Calculated properties

We ran DFT-r2SCAN on a (010)-oriented monoclinic NbVO5 surface (Cm) (d_slab = 7.4 Å) and found that its VBM depth below vacuum is 7.31 eV.
When a (110)-oriented GaSb surface (d_slab = 11.0 Å) is calculated with revPBE, the VBM depth below vacuum is 4.29 eV. In the lab, it shows an ionisation energy of 4.76 eV (single crystal, (110) face, photoelectric threshold).
We ran DFT-PBE on a (11-20)-oriented trigonal In2AlAsSb2 surface (P3m1) (d_slab = 4.5 Å) and found that its VBM depth below vacuum is 5.02 eV.
We ran DFT-PBEsol on a (110)-oriented orthorhombic AgCu3O2 surface (Cmce) (d_slab = 4.4 Å) (remark: doubtful: the cells may differ in a second way, such as a distortion that only some of them made, so their differences needn't come from the stated change) and found that its VBM depth below vacuum is 5.15 eV.